DFT results

AgLaCdF6 (space group P-6) by PBEsol → calculated VBM–CBM gap 2.2 eV
YbCuAs2 (space group P4/nmm), (100) surface, 3.9 Å film by BLYP → density of states N(E) averaged over approximately EF ± 0.2 eV 0.675 states/eV per atom
HgZn4SeTe4 (010) (space group Cm), 6.4 Å film by PBEsol → ionization potential 5.3 eV
WRh3 (space group P63/mmc), Re atom occupying a W lattice site, 25% Re by TM → density of states N(E) averaged over approximately EF ± 0.4 eV 0.782 states/eV per atom
CaPdCd (100) (space group Pnma), 10.8 Å film by HSEsol → calculated VBM–CBM gap 0.0 eV
Li3LuBr6 (space group C2), neutral O in an interstitial position, 50-atom cell by r2SCAN → maximum host-atom displacement Δr_max 0.915 Å
ScIn2AlN4 (space group I-4), (100) surface, 9.6 Å film by HSE06 → calculated VBM–CBM gap 0.8 eV
Mg7In (space group Fm-3m), Sn atom occupying an In lattice site, 1 in 8 by r2SCAN → density of states N(E) averaged over approximately EF ± 0.4 eV 0.378 states/eV per atom
alpha-tungstia (space group P4/ncc), Mg atom occupying a W lattice site, 1 in 8 by PBEsol (remark: doubtful: the moment doesn't fit the electron count, so bands are partly filled on this k-mesh) → total magnetization of the cell 3.006 μ_B, largest on-site spin moment 0.877 μ_B
LaSc5Zn4 (110) (space group P4/mmm), 7.0 Å film by PBEsol → density of states N(E) averaged over approximately EF ± 0.2 eV 1.269 states/eV per atom
Ta2W (001) (space group Cmcm), 9.2 Å film by HSE06 → calculated VBM–CBM gap 0.0 eV
SrBe2P2 (101) (space group I4/mmm), 10.5 Å film by HSE06 → calculated direct band gap 1.595 eV